Computed values

formula & case & method & remark & result \\
\hline
CF$_3$ adsorbed on the Mo(110) surface & - & RPBE//rev-vdW-DF2 & the same calculation in rev-vdW-DF2 missed its lab check & formation energy (against HF(g), CH4(g) and H2(g)) 2.85 eV \\
amorphous oxide of In and Ga in the atomic ratio 1:2 & O atom (bonded to 2 In and 2 Ga; 3.23 Å from the defect) at an O vacancy (charge 0; the missing O was bonded to 1 In and 3 Ga; nearest metals In at 1.8 Å, Ga at 1.9 Å, Ga at 2.3 Å, Ga at 2.3 Å and Ga at 3.2 Å) & r2SCAN meta-GGA & not checked against measurements; a learned potential made the glass; with the core hole its sign may differ & initial-state O 1s binding-energy shift (relative to its element's mean in the defect-free film) 0.57 eV; initial-state O 1s binding-energy shift (relative to the same atom without the defect) -0.03 eV \\
H$_3$PO$_4$-assisted hydrolysis of the Si–N bond in the silicon nitride cluster model SiF$_3$-NH$_2$ in aqueous solution & 3 additional explicit water molecules, 1 M etchant, associative mechanism & ωB97M-V/SMD//B3LYP-D4 & this method missed its lab check & Gibbs energy of the reactant complex relative to the separated reactants (25 °C) 32.2 kJ/mol; Gibbs energy of the first intermediate relative to the separated reactants (adduct, 25 °C) 29.2 kJ/mol; Gibbs energy of the second intermediate relative to the separated reactants (adduct, 25 °C) -38.4 kJ/mol; Gibbs energy of the third transition state relative to the separated reactants (Si-N breaks, 25 °C) 6.8 kJ/mol; Gibbs energy of the product complex relative to the separated reactants (25 °C) -64.8 kJ/mol \\
a 3-atom Ru cluster on bare θ-TaN(0001), ending in Ta & lowest form found, unreacted with the surface & RPBE & the same calculation in r2SCAN+rVV10 missed its lab check & binding energy per atom against isolated adatoms (positive if bound) -0.31 eV; energy to detach one atom as an isolated adatom -0.46 eV; energy per atom relative to the bulk metal -0.24 eV; binding energy per atom against free atoms (positive if bound) 6.22 eV \\
the gas-phase oxidative addition PtCl2(CO) + CH3OH → PtH(CH3O)Cl2(CO) & - & ωB97X-D3(BJ) & - & activation entropy at 298 K and 1 bar (from separated reactants, singlet path) -167.7 J/(mol K); zero-point contribution to the activation enthalpy (from separated reactants, singlet path) -6.7 kJ/mol \\
amorphous InGaZnO4 of low density (5.24 g/cm³) & O atom (bonded to 2 In and 2 Zn at 2.02 to 2.15 Å), defect-free, quenched sample 5 & HSE06 on r2SCAN geometries & such values missed their lab check; a learned potential made the glass & quadrupole coupling C_Q of ¹⁷O 1.62 MHz \\
(11$\bar{2}$0)-plane 180° domain wall of wz-BN & armchair IDB, ε$_{11}$ = ε$_{22}$ = -2% (3 = polar axis) & r2SCAN+rVV10 & not checked against measurements & wall energy 1039.4 mJ/m²; barrier for the whole wall to move one step 1001.8 mJ/m²; field that removes the barrier for the whole wall to move at 0 K 68 MV/cm; change in polarization across the wall 440.2 μC/cm² \\
NO* dissociation to N* and O* on the Cu(111) surface & - & harmonic transition-state theory on optB88-vdW//rev-vdW-DF2 & the same calculation in rev-vdW-DF2 missed its lab check on barriers & log10 of the forward rate constant in s⁻¹ (200 °C) -3.3; log10 of the forward rate constant in s⁻¹ (300 °C) -0.6; log10 of the forward rate constant in s⁻¹ (400 °C) 1.3; log10 of the backward rate constant in s⁻¹ (300 °C, per site at unit coverages) -1.4 \\
amorphous phase of In-Ga-Zn-O with 3:2:1 cation stoichiometry & Ga atom (neighbours O at 1.79, 1.84, 1.87 and 1.87 Å; nearest metal Ga at 3.08 Å; 2.82 Å from the defect) at interstitial H (charge +1; as a hydroxyl; nearest metals Ga at 2.4 Å, In at 2.6 Å, Zn at 2.6 Å, Ga at 2.8 Å and In at 3.1 Å) & LAK ΔSCF on r2SCAN geometries & not checked against measurements; a learned potential made the glass; without the cell's charged background, about 0.2 eV higher per unit of positive charge & core-level Ga 2p binding-energy shift (relative to its element's mean in the defect-free film) -0.38 eV \\
gas-phase dissociation AlMe(AsH3)⁺ → Al(AsH3)⁺ + CH3 & - & ωB97M-V//ωB97X-D3(BJ) & not checked against measurements & dissociation energy at 0 K 1.37 eV \\
clean ($\bar{1}$11) surface of monoclinic HfO$_2$ & ordered monolayer of the thiol C7H8S (R-SH → RS* + H*, R = benzyl, H* on a surface anion), packing density 4.58 molecules/nm², 2 per supercell & r2SCAN+rVV10 on rev-vdW-DF2 geometries & this kind of calculation missed its lab check; such changes were mostly too negative; protons moved, so the layer isn't quite the equation's product & change in work function on coating (the step in the vacuum level, with no band bending) -0.77 eV \\
amorphous phase of In-Ga-Zn-O with 2:1:1 cation stoichiometry & O atom (bonded to 1 In, 1 Ga and 1 Zn; to 1 In, 1 Ga and 2 Zn without the defect; 3.93 Å from the defect) at an O vacancy holding two H (charge 0; as two H on metals; the missing O was bonded to 4 In; nearest metals In at 1.9 Å, In at 2.4 Å, In at 2.6 Å, In at 3.5 Å and In at 3.6 Å) & HSE06 on r2SCAN geometries & such values missed their lab check; a learned potential made the glass; includes a lasting rearrangement of the glass & quadrupole coupling C_Q of ¹⁷O 4.67 MHz \\